amorphous Ta2O5, one Kr atom, at one cell's lowest site, centred 2.58 Å from the nearest atom of the undisturbed glass, closest contact Kr to O 2.81 Å
functional: rev-vdW-DF2 on r2SCAN+rVV10 geometries
remark: not checked against measurements; a learned potential made the glass
solution energy (relative to the free gas, negative if bound): 0.58 eV

Zn_i in amorphous Ni55W45, relaxed from the largest voids, mean over sites
functional: PBEsol on r2SCAN geometries
remark: not checked against measurements; a learned potential made the glass
E_sol (ref. bulk Zn): -0.11 eV

amorphous Sc2O3, one triplet O2 molecule, at one cell's lowest site, centred 1.09 Å from the nearest atom of the undisturbed glass, closest contact O to Sc 2.15 Å
functional: r2SCAN on r2SCAN+rVV10 geometries
remark: not checked against measurements; a learned potential made the glass; bonds of the glass change; the search can miss sites where the gas takes an electron or reacts; the gas is partly an ion, which semilocal DFT favours; some of the gas's spin passes to the glass
solution energy (relative to the free gas, negative if bound): 2.07 eV

IrO2 (iridium oxide) [P4_2/mnm, #136], N bound to the Ir vacancy, N next to 1 O, host O displaced off the lattice sites, including the vacancy's formation, N taken from NH3 with release of H2, removed Ir referred to the pure element
functional: PBEsol on rescaled r2SCAN geometries
remark: not checked against measurements
heat of solution without zero-point correction: 5.27 eV
solution energy including r2SCAN zero-point energy: 4.92 eV

interstitial Ag in borosilicate glass at 4 B : 15 Si, charge 0, mean over cells' lowest sites
functional: DD-PBE0 on r2SCAN geometries
remark: not checked against measurements; the glass is a bond-switching model
E_sol (ref. free Ag atom): 0.10 eV

MoSi2 [I4/mmm], B trapped at a vacancy of Si, B next to 5 Si and 5 Mo, including the vacancy's formation, B taken from B2H6 with release of H2, removed Si referred to the pure element
functional: DFT (r2SCAN)
remark: not checked against measurements; vacancy energies converge slowly with the cell's size in this crystal
heat of solution without zero-point correction: 1.76 eV
dissolution energy including zero-point vibrational energy: 1.38 eV

RuSi (ruthenium monosilicide) [Pm-3m, #221], I bound to the Si vacancy, I next to 8 Ru and 6 Si, including the vacancy's formation, I taken from I2 gas, removed Si referred to the pure element
functional: r2SCAN+rVV10 on rescaled r2SCAN geometries
remark: not checked against measurements
heat of solution without zero-point correction: 6.27 eV
solution energy including r2SCAN zero-point energy: 6.30 eV

Ni3Si (trinickel silicide) [Pm-3m, #221], point defect Au(Si), rich limits set by the pure elements or spontaneous vacancies, ignoring other compounds
functional: RPBE on r2SCAN geometries
remark: not checked against measurements
heat of solution of bulk gold at the Ni-rich limit: 1.12 eV
heat of solution of bulk gold at the Si-rich limit: 2.82 eV

amorphous La2Si2O7, one He atom, at one cell's lowest site, centred 2.55 Å from the nearest atom of the undisturbed glass, closest contact He to O 2.59 Å
functional: r2SCAN+rVV10
remark: not checked against measurements; a learned potential made the glass
solution energy (relative to the free gas, negative if bound): 0.05 eV
zero-point correction to the dissolution energy: 0.04 eV

Ta_i in amorphous Si3N4, charge +1, Fermi level at mid-gap, mean over cells' lowest sites
functional: PBEsol on r2SCAN geometries
remark: not checked against measurements; a learned potential made the glass; the guest binds to a flaw of the glass in some cells
E_sol (ref. bulk Ta): 1.09 eV
E_sol (ref. free Ta atom): -7.84 eV

Ni atom dissolved interstitially in amorphous SiOCN with 11% H content, charge +2, Fermi level at mid-gap, mean over cells' lowest sites
functional: HSE06 on r2SCAN geometries
remark: not checked against measurements; the glass is a bond-switching model
E_sol (ref. free Ni atom): -0.24 eV

V2N (divanadium nitride) [P-31m, #162], point defect Cr(V)
functional: optB86b-vdW on r2SCAN geometries
remark: not checked against measurements
heat of solution of chromium (references: bulk Cr and bulk V): 0.91 eV

MoN (molybdenum mononitride) [Pnma, #62], point defect Pt(N)
functional: optB86b-vdW on r2SCAN geometries
remark: not checked against measurements; the perfect host can distort, which makes this less sure
dissolution energy of Pt with bulk Pt and N2 as reference states: 5.93 eV

RhAl (rhodium aluminide) [Pm-3m, #221], point defect Re(Rh), rich limits set by the pure elements or spontaneous vacancies, ignoring other compounds
functional: DFT (r2SCAN)
remark: not checked against measurements
heat of solution of bulk rhenium at the Rh-rich limit: 1.55 eV
heat of solution of bulk rhenium at the Al-rich limit: -0.23 eV

CuAl2 [I4/mcm], Sc on Cu's site, rich limits set by the pure elements or spontaneous vacancies, ignoring other compounds
functional: RPBE on r2SCAN geometries
remark: not checked against measurements
heat of solution of bulk scandium at the Cu-rich limit: 1.33 eV
heat of solution of bulk scandium at the Al-rich limit: 0.88 eV

amorphous ZrSiO4, one N2 molecule, at one cell's lowest site, centred 2.25 Å from the nearest atom of the undisturbed glass, closest contact N to O 2.49 Å
functional: r2SCAN on r2SCAN+rVV10 geometries
remark: not checked against measurements; a learned potential made the glass
solution energy (relative to the free gas, negative if bound): 0.59 eV